First-principles data

Within PBEsol, orthorhombic Pd2NiSn in Pmmn (in the unit cell of Ag2NiSn) is found to have a mean distance to the nearest neighbour of 2.740 Å and a mean distance from the Pd site to its 12 nearest neighbours of 2.837 Å.

monoclinic Pd2Ni2GeSi3 in Pm was studied in SCAN, where its density of states within about 0.2 eV of the Fermi level equals 0.308 states/eV per atom.

monoclinic YScN2 in Cm was studied in PET-MAD-S 1.6 (machine-learned potential), where its shear modulus (Hill average) equals 132.4 GPa, its Young's modulus (Hill average) equals 311.8 GPa, its highest zone-centre vibration of the computed cell equals 621.8 cm⁻¹, its energy relative to the C2/m order equals -10.62 meV/atom, its Poisson's ratio (Hill average) equals 0.177 and its longitudinal speed of sound in a polycrystal equals 8.088 km/s.

Within PBEsol, rhombohedral RuCo3Si4 in R3 (+1% equibiaxial strain in (0001)) is found to have a density of states within about 0.2 eV of the Fermi level of 0.618 states/eV per atom, a spin polarisation near the Fermi level of -40.25 %, a largest spin moment on one atom of 0.250 μB, an energy relative to the unstrained cell of 2.865 meV/atom and a mean in-plane stress, positive in tension of 3.840 GPa.

Within LDA, monoclinic ordered Hg0.375Zn0.625S in Pm (uniaxially strained by +3% along [010]) is found to have a lattice constant a of 6.681 Å, a lattice constant b of 3.971 Å, a lattice constant c of 12.65 Å, a density of 5.864 g/cm³, a mean distance to the nearest neighbour of 2.338 Å and a shortest distance from Hg to its first shell of neighbours of 2.492 Å.

trigonal GaAl2N3 in P3m1 ([11-20], [1-100] shear strain component = +4.5%) was studied in r2SCAN, where its mean electron mass equals 0.26 electron masses.

Within PBE, monoclinic LaPb2TaO6 in C2/m is found to have a mean electron mass of 0.36 electron masses.

Within MACE-MPA-0 (machine-learned potential), hexagonal CuGa2SiN4 in P-6m2 (+0.75% equibiaxial strain in (0001)) is found to have an energy relative to the unstrained cell of 1.621 meV/atom and a mean in-plane stress, positive in tension of 3.215 GPa.

Within MACE-MPA-0 (machine-learned potential), Al12P6BiSb4As in Cm is found to have a shear modulus (Hill average) of 28.87 GPa, a Young's modulus (Hill average) of 76.18 GPa, a Poisson's ratio (Hill average) of 0.319, a longitudinal speed of sound in a polycrystal of 5.471 km/s, a transverse speed of sound in a polycrystal of 2.819 km/s and an elastic Debye temperature of 324.1 K.

Within PBE, monoclinic TiPt2NiSi4 in Pm is found to have a lattice constant a of 5.510 Å, a lattice constant b of 3.510 Å, a lattice constant c of 6.124 Å, a density of 8.542 g/cm³, a mean distance to the nearest neighbour of 2.428 Å and a β of the conventional cell of 90.82 °.

Within PBE, Ga5Al3N8 in P3m1 is found to have an energy of formation of -0.81 eV per atom.

Within PBE, CoCu4Si3 in P-31m is found to have a volume of 12.5 Å³ per atom.